First-principles data

PBEsol predicts that TiNb2WC4 (titanium niobium tungsten carbide) in R3m, no. 160 (remark: without LO-TO splitting) has a highest Γ-point phonon frequency of 678 1/cm.
r2SCAN gives an isolated sheet of Sn2HfS6 (tin hafnium sulfide) (remark: without LO-TO splitting) a highest Γ-point phonon frequency of 349 1/cm.
MACE-MPA-0 (machine-learned potential) gives Mg3NbAu4 in P4/mmm (remark: without LO-TO splitting) a highest Γ-point phonon frequency of 252 1/cm.
PET-OMAD-S (machine-learned potential) gives AuRb2Cs3SbAs in R3m, no. 160 (remark: without LO-TO splitting) a highest Γ-point phonon frequency of 199 1/cm.
SevenNet-l3i5 (machine-learned potential) predicts that the Zr-Ru-In compound Zr6RuIn2 in P-62m, no. 189 (remark: without LO-TO splitting) has a highest Γ-point phonon frequency of 167 1/cm.
PBEsol predicts that Y5Ti3N8 (yttrium titanium nitride) in I4/mmm, no. 139 (C2/m configuration, 58% heteroatomic pairs) (remark: without LO-TO splitting) has a highest Γ-point phonon frequency of 657 1/cm.
EAM (force field) gives Ta2Ni2Al in P4/mbm (remark: without LO-TO splitting) a highest Γ-point phonon frequency of 306 1/cm.
WC gives Na2InAlTe4 (sodium indium aluminum telluride) in I-4, no. 82 (remark: without LO-TO splitting) a highest Γ-point phonon frequency of 324 1/cm.
SevenNet-l3i5 (machine-learned potential) gives ZrTi2WC4 (zirconium titanium tungsten carbide) in C2/m, no. 12 (remark: without LO-TO splitting) a highest Γ-point phonon frequency of 707 1/cm.
PBEsol predicts that Cd6SnSiNF in F-43m (remark: without LO-TO splitting) has a highest Γ-point phonon frequency of 346 1/cm.
PET-OMat-S (machine-learned potential) predicts that Rh2CoSi in I4/mmm (remark: without LO-TO splitting) has a highest Γ-point phonon frequency of 277 1/cm.
PET-OMat-S (machine-learned potential) predicts that Sn4Mg4Te3SSe4 in P1, no. 1 (remark: without LO-TO splitting) has a highest Γ-point phonon frequency of 251 1/cm.